First-principles data

zirconium carbide, slab model of the (001) surface, ≈9 Å thick, Zr → Ti substitution at the outermost Zr sites; PBE; work function 4.64 eV